Computed values

We ran HSE06 ΔSCF on r2SCAN+rVV10 geometries on an N atom (bonded to 2 C and Hf; one of 3 alike) of intact adsorbed Hf(NEtMe)4 on am-SiO2 with a surface F concentration of 4.1 at./nm² (coverage = 0.69/nm2) (remark: its lab check passed, but had no case like this; one small patch, and a learned potential made the glass; the surface is metastable, as it has a lower form) and found that its N 1s core ionization energy (relative to the vacuum level of the surface with no adsorbate, calibrated using one experimental peak) is 403.40 eV.

When a surface N atom (bonded to Si, and to Ta of the adsorbate; accepting an H bond from N; level with the adsorbate-free surface's top heavy atom) beside the adsorbed product of the step N-H* + TaCl5 → N-TaCl4* + HCl on β-Si3N4(0001) with 6.0 NH2 and 6.0 NH per nm² (coverage 0.67 per nm²) is calculated with r2SCAN ΔSCF on r2SCAN+rVV10 geometries (remark: its lab check passed, but had no case like this; the product may have lower forms), the N 1s core ionization energy (relative to the vacuum level of the surface with no adsorbate, calibrated using one experimental peak) is 400.41 eV, the ΔBE(N 1s) vs. the substrate peak is -0.01 eV, the initial-state contribution to the N 1s core-level shift relative to the substrate peak is 0.38 eV and the final-state term of ΔEB(N 1s) relative to the substrate peak is -0.39 eV.

We ran HSE06 ΔSCF on r2SCAN+rVV10 geometries on an N atom (bonded to 2 C and Ti, and to Ga of the surface; one of 2 alike) of intact adsorbed Ti(NMe2)4 on pristine GaN(10-10) (coverage = 1.01/nm2) (remark: its lab check passed, but had no case like this; partly dissociated, with a bond stretched by over 18%) and found that its N 1s core ionization energy (relative to the vacuum level of the surface with no adsorbate, calibrated using one experimental peak) is 403.59 eV and its ΔBE(N 1s) vs. the substrate peak is 1.80 eV.

When an N atom (bonded to 2 C and Al, and to Hf of the surface) of intact adsorbed Al(NMe2)3 on amorphous HfO2 surface at a coverage of 6.7 OH per nm² (coverage = 0.84/nm2) is calculated with HSE06 ΔSCF on r2SCAN+rVV10 geometries (remark: its lab check passed, but had no case like this; one small patch, and a learned potential made the glass; at best metastable, as a reacted form is lower), the N 1s core ionization energy (relative to the vacuum level of the surface with no adsorbate, calibrated using one experimental peak) is 402.97 eV.

We ran PBEsol ΔSCF on r2SCAN+rVV10 geometries on an N atom (in C8H27HfN4; bonded to 2 C and Hf) of reacted Hf(NMe2)4 (turned into C8H27HfN4 (with H3 from the slab, on O)) on (111) face of TiN with a full O adlayer, one-third H-capped, occupying the positions of the missing next N layer (coverage = 0.62/nm2) (remark: its lab check passed, but had no case like this; an idealized termination; other products may be lower; the hole is probably overscreened in this small cell; a charge-transfer final state, so the main line may lie higher) and found that its binding energy of the N 1s photoemission line (zero at the Fermi level, calibrated using one measured line) is 399.66 eV and its ΔBE(N 1s) vs. the substrate peak is 2.23 eV.

We ran HSE06 ΔSCF on r2SCAN+rVV10 geometries on an N atom (in C6H18N3Sn; bonded to 2 C and Sn) of reacted Sn(NMe2)4 (split into C6H18N3Sn (on Ge) and C2H6N (on Ge)) on adsorbate-free Ge(100) with buckled Ge-Ge dimers in a p(2×2) arrangement (coverage = 0.78/nm2) (remark: its lab check passed, but had no case like this; other products may be lower) and found that its N 1s core ionization energy (relative to the vacuum level of the surface with no adsorbate, calibrated using one experimental peak) is 402.60 eV.

We ran PBEsol ΔSCF on r2SCAN+rVV10 geometries on an N atom (bonded to 2 C and Hf; accepting an H bond from O; one of 4 alike) of intact adsorbed Hf(NEt2)4 on amorphous Al2O3 surface at a coverage of 7.2 OH per nm² (coverage = 0.45/nm2) (remark: its lab check passed, but had no case like this; one small patch, and a learned potential made the glass; the surface is metastable, as it has a lower form; at best metastable, as a reacted form is lower) and found that its N 1s core ionization energy (relative to the vacuum level of the surface with no adsorbate, calibrated using one experimental peak) is 401.92 eV.

We ran PBEsol ΔSCF on r2SCAN+rVV10 geometries on an N atom (in C6H18HfN3; bonded to 2 C and Hf, and to Ga of the surface; one of 2 alike) of the adsorbed product of the step Hf(NMe2)4 → Hf(NMe2)3* + NMe2* on bare (010) face of beta-Ga2O3 (coverage = 0.73/nm2) (remark: its lab check passed, but had no case like this; the surface is metastable, as it has a lower form; the product may have lower forms) and found that its N 1s core ionization energy (relative to the vacuum level of the surface with no adsorbate, calibrated using one experimental peak) is 404.80 eV.